DFT results

Cu2 Ge1 Mg1 Te4 (I-42m, tetragonal), holes by r2SCAN+SOC (remark: The undoped crystal's own electrons and holes change the coefficient by 10 μV/K or more up to 10¹⁸ per cm³ at 300 K, up to 10¹⁹ at 600 K and up to 10²⁰ at 900 K, and the second set's often at heavier doping and lower temperature too. Those values hang on the gap, and on giving electrons and holes the same relaxation time. r2SCAN usually makes a gap too narrow. HSE06 gives these bands a gap of 0.71 eV) => Seebeck coefficient at 300 K (doping 1e+18 per cm³) 411 μV/K, Seebeck coefficient at 300 K (doping 1e+19 per cm³) 248 μV/K, Seebeck coefficient at 300 K (doping 1e+20 per cm³) 93 μV/K, Seebeck coefficient at 300 K (doping 1e+21 per cm³) 34 μV/K
P1 S2 Se2 Y1 (P-1, triclinic), holes by HSE06+SOC => Seebeck coefficient at 300 K (doping 1e+18 per cm³) 625 μV/K, Seebeck coefficient at 300 K (doping 1e+19 per cm³) 428 μV/K, Seebeck coefficient at 300 K (doping 1e+20 per cm³) 237 μV/K, Seebeck coefficient at 300 K (doping 1e+21 per cm³) 80 μV/K
CdGa4As4S (R3m), electrons by r2SCAN+SOC => Seebeck coefficient at 300 K (doping 1e+18 per cm³) -153 μV/K, Seebeck coefficient at 300 K (doping 1e+19 per cm³) -46 μV/K
copper indium gallium telluride (Cu2InGaTe4) (I-42m, tetragonal), free carriers (electrons) by r2SCAN+SOC (remark: The undoped crystal's own electrons and holes change the coefficient by 10 μV/K or more up to 10¹⁸ per cm³ at 300 K, up to 10¹⁹ at 600 K and up to 10¹⁹ at 900 K, and the second set's often at heavier doping and lower temperature too. Those values hang on the gap, and on giving electrons and holes the same relaxation time. r2SCAN usually makes a gap too narrow. HSE06 gives these bands a gap of 0.62 eV) => Seebeck coefficient at 300 K (doping 1e+18 per cm³) -275 μV/K, Seebeck coefficient at 300 K (doping 1e+19 per cm³) -158 μV/K, Seebeck coefficient at 300 K (doping 1e+20 per cm³) -48 μV/K